{"compound": "monoclinic Cu₆Zn₆In", "space_group": "C2/m", "system": "V_Zn⁰ defect (site 1 of 3), 26-atom cell, from the pure elements", "method": "r2SCAN+SOC", "remark": "doubtful: it includes the strain energy of another functional's geometry", "formation energy [eV]": 0.67}
{"compound": "D019 MoCo₃", "method": "PBEsol+DMFT", "largest lasting moment of a d shell in the paramagnet [μB]": 0.268, "largest instantaneous moment of a d shell [μB]": 1.772}
{"compound": "trigonal Rb₂NaRhCl₆(10-10) surface", "space_group": "P-3m1", "system": "12.0 Å film", "method": "HSE06", "ionization energy [eV]": 6.53}
{"compound": "tetragonal RuCuAl₄", "space_group": "I4/mmm", "method": "PBEsol", "density of states within about 0.4 eV of the Fermi level [states/eV per atom]": 0.467}
{"compound": "tetragonal MgLa₂SiO₆", "space_group": "I4/m", "method": "PBEsol", "remark": "without LO-TO splitting", "highest zone-center phonon [cm⁻¹]": 760}
{"compound": "orthorhombic ZrTi₂N₄", "space_group": "Cmcm", "system": "Se_N defect (next to 2 Ti and 2 Zr), 1 in 24", "method": "HISS", "density of states within about 0.4 eV of the Fermi level [states/eV per atom]": 0.048}
{"compound": "orthorhombic MgCuO₂", "space_group": "Cmme", "system": "Li_Cu defect, 1 in 8", "method": "HSE06", "remark": "doubtful: the cells may differ in a second way, such as a distortion that only some of them made, so their differences needn't come from the stated change", "density of states within about 0.4 eV of the Fermi level [states/eV per atom]": 0.078}
{"compound": "trigonal Ti₈Al₂C₃N₃", "space_group": "P3m1", "method": "PET-OMat-S (machine-learned potential)", "bulk modulus [GPa]": 178}
{"compound": "Fr2NbSeBr5", "space_group": "I4mm", "method": "r2SCAN", "electron effective mass [electron masses]": 1.72}
{"compound": "trigonal YPdSn", "space_group": "P31m", "system": "Sn_Pd⁰ defect (next to 3 Sn and 6 Y), 27-atom cell", "method": "optB88-vdW", "density of states within about 0.4 eV of the Fermi level [states/eV per atom]": 0.433}
{"compound": "tetragonal LaCr₂P₂(101) surface", "space_group": "I4/mmm", "system": "7.1 Å film", "method": "HSE06", "density of states within about 0.2 eV of the Fermi level [states/eV per atom]": 0.267, "spin polarisation near the Fermi level [%]": -2.52, "largest spin moment on one atom [μB]": 3.374}
{"compound": "tetragonal Y₃Lu₃Ru₄Ni₂", "space_group": "I4/mmm", "method": "HSE06", "volume [Å³ per atom]": 18.8}
{"compound": "orthorhombic Ag₂SnGeTe₄", "space_group": "Fmm2", "method": "optPBE-vdW", "density of states within about 0.4 eV of the Fermi level [states/eV per atom]": 0.210}
{"compound": "WPt12", "space_group": "Im-3", "system": "neutral C interstitial, 26-atom cell", "method": "r2SCAN+SOC", "density of states within about 0.4 eV of the Fermi level [states/eV per atom]": 0.873}
{"compound": "Pd14AuBi", "space_group": "P4/mmm", "system": "neutral Au-on-Pd antisite (site 4 of 5), 32-atom cell, from the pure elements", "method": "PBEsol", "formation energy [eV]": -0.23}
{"compound": "tetragonal PtNiGe", "space_group": "P4/nmm", "method": "LDA", "calculated band gap [eV]": 0.00}
{"compound": "monoclinic Sn₂Ge₂Si₉C", "space_group": "Cm", "method": "PBEsol", "transverse speed of sound in a polycrystal [km/s]": 3.730, "elastic Debye temperature [K]": 452.5}
{"compound": "Nb8Au", "space_group": "I4/mmm", "system": "(100) surface, 19.3 Å film", "method": "SOGGA", "work function [eV]": 3.83}
{"compound": "Ta₂WCu", "system": "(110)-oriented slab, about 9 Å thick, with Ag for the outermost Cu", "method": "PBEsol", "mean distance to the nearest neighbour [Å]": 2.676, "height between the outermost atoms [Å]": 7.557, "distance from a replaced site to the nearest atom of the rest of the film [Å]": 2.807}
{"compound": "NaMg2InSe4", "space_group": "I-42m", "system": "(100) surface, 15.6 Å film", "method": "PBEsol+D3", "remark": "doubtful: it includes the strain energy of another functional's geometry", "surface energy [J/m²]": 0.80}
{"compound": "FeTi2O5", "space_group": "P-1", "system": "neutral Ti vacancy, 32-atom cell", "method": "PBEsol", "remark": "doubtful: two programs disagree under PBEsol", "net spin moment of the cell [μB]": 0.000}
{"compound": "triclinic InGa₂BNP₃", "space_group": "P1", "method": "HSE06", "calculated band gap [eV]": 1.17}
{"compound": "trigonal CaMg₂PBi", "space_group": "P3m1", "method": "r2SCAN", "lattice constant a [Å]": 4.490, "lattice constant c [Å]": 7.340}
{"compound": "tetragonal Cs₂HgF₄(001) surface", "space_group": "I4/mmm", "system": "7.1 Å film", "method": "HSE06", "electron affinity [eV]": 1.99}